First-principles data

Fe4Mn3 in R3m, rhombohedral by MEAM (force field) (remark: not the ground state) → shear modulus (Hill average) 41.78 GPa, Young's modulus (Hill average) 115.1 GPa, elastic constant C11 233.8 GPa, elastic constant C12 125.7 GPa, elastic constant C13 108.4 GPa, elastic constant C33 251.5 GPa